Computed values

wurtzite AlSb (P63mc) / PBEsol / theoretical Eg (direct): 0.955 eV; vs experimental value: AlSb (phase not stated): smallest direct gap 2.3 eV (0 K, at zone centre)
In2AlN3 (P-3m1), uniaxial [11-20] strain of +1.2% / PBEsol / theoretical Eg (direct): 0.852 eV
AgCu3O2 (R-3m), external pressure of 16 GPa / GW (G₀W₀@PBE) (remark: doubtful: the step to a band edge, which was taken from another method's bands, may not hold here) / theoretical Eg (direct): 1.023 eV
Y2ScInN4 (P4mm) / r2SCAN / theoretical Eg (direct): 0.852 eV